Calculations on V$_2$In (space group I4/mmm, No. 139) with PET-OMAD-S (machine-learned potential) (remark: without LO-TO splitting) yield a highest optical phonon frequency at Γ of 277 cm-1.
With PET-OMat-S (machine-learned potential), we obtain for the neutral Ca vacancy (VCa) in Ca$_2$Zn$_4$GeSi$_3$ (space group P$\bar{4}$m2, No. 115) (30-atom supercell, elemental reference states) a defect formation enthalpy ΔH$_f$ of 2.39 eV.
Calculations on a neutral La-on-Al antisite in LaPd4ZnAl2 (space group R-3m) (32-atom cell) with mBEEF yield a mean density of states in a window of roughly ±0.4 eV centred on E$_F$ of 0.432 states/eV per atom.
Calculations on Mn$_2$FeCo$_2$Ni$_7$ (space group P4mm, No. 99) with PBEsol yield a mean density of states in a window of roughly ±0.4 eV centred on E$_F$ of 1.139 states/eV per atom, a degree of spin polarisation around E$_F$ of 5.26 % and a highest spin moment of any atom of 3.056 Bohr magnetons.